## α-Al2O3 (R-3c), Au-on-Al substitution, spin-polarized, total moment 2 μB at charge state 0 and 1 μB at charge state -1
DFT (r2SCAN) results
remark: this method missed its lab check
transition level above valence band (0/-1): 3.07 eV
transition level below conduction band (0/-1): 4.08 eV

## wurtzite BeO (P63mc), Ce on Be's site
r²SCAN with HSE06 band edges results
remark: less sure for a partly filled d or f shell; the host's gap may be too narrow; not checked against measurements
transition level above valence band (+1/0): 7.33 eV
transition level below conduction band (+1/0): 2.23 eV
transition level above valence band (0/-1): 8.49 eV
transition level below conduction band (0/-1): 1.07 eV

## HfZrO4 (Pc), Mg on Hf's site next to interstitial H, net spin 0 μB at charge +1 and 1 μB at charge 0
HISS results
remark: one charge is never the lowest (negative U); this method missed its lab check
transition level above valence band (+1/0): 2.18 eV
transition level below conduction band (+1/0): 4.31 eV

## rhombohedral MoS2, Sc-on-Mo substitution
DD-RSH-CAM + a hydrogenic model with r²SCAN's band mass results
remark: less sure for a partly filled d or f shell; this method missed its lab check
transition level above valence band (0/-1): 0.08 eV
transition level below conduction band (0/-1): 1.24 eV

## m-HfO2, pair made of a W-on-Hf substitution and a Hf vacancy defect, spin-polarized, total moment 2 μB at charge state +2 and 1 μB at charge state +1
hybrid DFT (HSE06) results
remark: the same atoms are lower as another defect; the pair isn't bound at some charges
transition level above valence band (+2/+1): 0.91 eV
transition level below conduction band (+2/+1): 4.81 eV

## α-As2Se3, Ar at an interstitial site
hybrid DFT (HSE06) results
remark: the carriers may be the host's own; a lower state may be missing; this method missed its lab check
transition level above valence band (0/-2): 1.71 eV
transition level below conduction band (0/-2): 0.33 eV

## Sb on S's site in free-standing monolayer 1T-ZrS2
rev-vdW-DF2 results
remark: such values missed their lab check
transition level above valence band (0/-1): 0.85 eV
transition level below conduction band (0/-1): 0.29 eV
transition level relative to the vacuum level (0/-1): -5.74 eV

## cuprite (Cu2O), Ir-on-Cu substitution
r²SCAN with HSE06 band edges results
remark: spin-orbit coupling matters here, and is left out; less sure for a partly filled d or f shell
transition level above valence band (+1/0): 0.90 eV
transition level below conduction band (+1/0): 1.14 eV
transition level above valence band (0/-1): 1.65 eV
transition level below conduction band (0/-1): 0.39 eV

## ordered Sc0.125Al0.875N (Cm), Ce-on-Al substitution, ordered alloy, Wyckoff position 2a, coordinated by 4 N at an average distance of 1.91 Å
G0W0@r²SCAN + r²SCAN relaxation energies results
remark: less sure for a partly filled d or f shell; the host's gap may be too narrow; a doubtful quasiparticle; not converged with the cell's size; not checked against measurements
transition level above valence band (+1/0): 2.89 eV

## rhombohedral BaTiO3, P-on-O substitution
r²SCAN with HSE06 band edges results
remark: an unsure finite-size correction; the host's gap is unsure; this method missed its lab check
transition level above valence band (+7/+5): 1.64 eV
transition level below conduction band (+7/+5): 2.32 eV
transition level above valence band (+5/+3): 2.47 eV
transition level below conduction band (+5/+3): 1.49 eV

## 2H-AlN, pair made of a C-on-N substitution and an Al vacancy defect, μ_tot(q = 0) = 0 μB, μ_tot(q = -1) = 1 μB, q = 0 in a metastable atomic configuration
DD-r²SCAN results
remark: one charge is never the lowest (negative U); the same atoms are lower as another defect; a lower electronic state was found
transition level above valence band (0/-1): 0.71 eV
transition level below conduction band (0/-1): 5.94 eV

## α-GeSe, As-on-Se substitution
DD-RSH-CAM results
remark: may be too deep; this method missed its lab check
transition level above valence band (0/-1): 0.22 eV

## ordered In0.25Al0.75P (P-43m), Cd-on-Al substitution, chemically ordered alloy
r²SCAN with HSE06 band edges + a polaron self-interaction correction results
remark: may be too deep; the host's gap may be too narrow; this method missed its lab check
transition level above valence band (0/-1): 0.40 eV
transition level below conduction band (0/-1): 2.00 eV

## 4H-SiC (P63mc), Mg on Si's site next to Si on C's site, on the quasi-cubic site of C and the quasi-cubic site of Si, net spin 1 μB at charge -1 and 0 μB at charge -2
DFT (r2SCAN) results
remark: the pair isn't bound at some charges; this method missed its lab check
transition level above valence band (-1/-2): 2.02 eV
transition level below conduction band (-1/-2): 0.59 eV

## ferroelectric LiTaO3, Be-on-Ta substitution
G0W0@r²SCAN + r²SCAN relaxation energies results
remark: the carriers may be the host's own; a charge may not be stable; the host's gap is unsure; the carriers probably lie mostly on the host's atoms; a doubtful quasiparticle; not converged with the cell's size; not checked against measurements
transition level above valence band (+3/+2): 0.31 eV

## stibnite Sb2S3 (Pnma), Na on Sb's site, on the 4c site with 6 S neighbours at a mean 2.84 Å
r²SCAN+rVV10 with HSE06 band edges results
remark: a charge may not be stable
transition level above valence band (+2/0): 0.28 eV
transition level below conduction band (+2/0): 1.55 eV

## ordered Ge0.25Si0.75 (P-4m2), Mg-on-Si substitution, ordered alloy, Wyckoff 2g, site coordination 2 Si + 2 Ge, d_avg = 2.38 Å
G0W0@r²SCAN + r²SCAN relaxation energies results
remark: a charge may not be stable; not converged with the cell's size; not checked against measurements
transition level above valence band (-1/-2): 0.76 eV

## sphalerite (ZnS), Co at an interstitial site
G0W0@r²SCAN + r²SCAN relaxation energies results
remark: a lower state may be missing; less sure for a partly filled d or f shell; a charge may not be stable; the host's gap may be too narrow; not converged with the cell's size; not checked against measurements
transition level above valence band (0/-1): 3.74 eV

## zircon-type HfSiO4, Mn-on-Hf substitution, spin-polarized, total moment 5 μB at charge state +2 and 4 μB at charge state +1
HISS results
remark: the spin is unsure; this method missed its lab check
transition level above valence band (+2/+1): 0.69 eV
transition level below conduction band (+2/+1): 7.51 eV

## Aurivillius-phase SrBi2Ta2O9 (Cmc21), Cu on Bi's site
G0W0@r²SCAN + r²SCAN relaxation energies results
remark: less sure for a partly filled d or f shell; the host's gap is unsure; a doubtful quasiparticle; not converged with the cell's size; not checked against measurements
transition level above valence band (-1/-2): 4.24 eV

## ferroelectric LiNbO3 (R3c), Mn on Nb's site
r²SCAN with HSE06 band edges results
remark: less sure for a partly filled d or f shell; the host's gap is unsure; this method missed its lab check
transition level above valence band (-1/-2): 3.34 eV
transition level below conduction band (-1/-2): 1.69 eV
transition level above valence band (-2/-3): 3.61 eV
transition level below conduction band (-2/-3): 1.42 eV

## β-Si3N4 (P63/m), Tc on Si's site, net spin 2 μB at charge -3 and 3 μB at charge -4, in a metastable form at charge -3
DD-r²SCAN results
remark: one charge is never the lowest (negative U); an unsure charge correction
transition level above valence band (-3/-4): 4.08 eV
transition level below conduction band (-3/-4): 2.87 eV

## P_Cl in freestanding 1L ZrNCl (β phase)
rev-vdW-DF2 results
remark: such values missed their lab check
transition level above valence band (+2/+1): -0.08 eV
transition level below conduction band (+2/+1): 2.00 eV
transition level relative to the vacuum level (+2/+1): -6.96 eV
transition level above valence band (+1/0): 0.84 eV
transition level below conduction band (+1/0): 1.07 eV
transition level relative to the vacuum level (+1/0): -6.03 eV

## tetragonal ZrO2, Ag-on-Zr substitution
G0W0@r²SCAN + r²SCAN relaxation energies results
remark: less sure for a partly filled d or f shell; the host's gap may be too narrow; not converged with the cell's size; not checked against measurements
transition level above valence band (+1/-1): 1.45 eV

## ZrSiO4 (I41/amd), B on Zr's site
r²SCAN with HSE06 band edges + a polaron self-interaction correction results
remark: the host's gap may be too narrow; the carriers probably lie mostly on the host's atoms; this method missed its lab check
transition level above valence band (0/-1): 1.75 eV
transition level below conduction band (0/-1): 4.70 eV

## substitutional Si on the Se site in freestanding 1T-ZrSe2 monolayer
r²SCAN+rVV10+SOC results
remark: one charge is never the lowest in HSE06 (negative U); such values missed their lab check
transition level above valence band (-1/-2): 0.70 eV
transition level below conduction band (-1/-2): -0.01 eV
transition level relative to the vacuum level (-1/-2): -5.14 eV

## BiSbTe3 (P2/m), interstitial Cu, an ordered alloy
DD-RSH-CAM + a hydrogenic model with r²SCAN's band mass results
remark: an unsure finite-size correction; a lower state may be missing; spin-orbit coupling matters here, and is left out; less sure for a partly filled d or f shell; this method missed its lab check
transition level above valence band (+1/0): 0.47 eV
transition level below conduction band (+1/0): 0.00 eV

## zinc-blende Si0.5Ge0.5 (F-43m), pair made of a Si vacancy defect and O at an interstitial site, chemically ordered alloy, total spin moment of 1 μ_B in the -1 charge state and 0 μ_B in the -2 charge state
hybrid DFT (HSE06) results
remark: the same atoms are lower as another defect
transition level above valence band (-1/-2): 0.86 eV
transition level below conduction band (-1/-2): 0.23 eV

## an adatom of Zn on free-standing monolayer 2H-WS2
rev-vdW-DF2 results
remark: its spin or shape changed in this method; such values missed their lab check
transition level above valence band (+1/0): -0.36 eV
transition level below conduction band (+1/0): 2.22 eV
transition level relative to the vacuum level (+1/0): -6.29 eV

## hexagonal GeO2, Pt-on-Ge substitution
hybrid DFT (HSE06) results
remark: spin-orbit coupling matters here, and is left out; less sure for a partly filled d or f shell; the carriers may be the host's own; a charge may not be stable; the host's gap may be too narrow
transition level above valence band (+3/+2): 0.61 eV
transition level below conduction band (+3/+2): 4.98 eV

## YAl3N4 (Cm), Pb-on-Al substitution, ordered alloy, Wyckoff position 2a, coordinated by 4 N at an average distance of 1.96 Å
r²SCAN with HSE06 band edges results
remark: spin-orbit coupling matters here, and is left out; a charge may not be stable; the host's gap may be too narrow; this method missed its lab check
transition level above valence band (+1/0): 1.96 eV
transition level below conduction band (+1/0): 1.75 eV
transition level above valence band (0/-1): 2.04 eV
transition level below conduction band (0/-1): 1.67 eV
transition level above valence band (-1/-2): 3.66 eV
transition level below conduction band (-1/-2): 0.05 eV

## A-type La2O3, pair made of an Y-on-La substitution and a Zr-on-La substitution, ground-state configuration in each charge state
DFT (r2SCAN) results
remark: its two charges lie on unlike sites or axes; not checked against measurements
transition level above valence band (+1/-1): 3.98 eV
pressure coefficient of the transition level's height above the valence band (+1/-1): 7 meV/GPa
pressure coefficient of the transition level's depth below the conduction band (+1/-1): -5 meV/GPa